When CdHgTe2 (space group P-4m2) is calculated with RPBE (remark: doubtful: it includes the strain energy of another functional's geometry), the HgTe–CdTe mixing energy (F-43m endmembers as reference) is 3.967 meV atom⁻¹.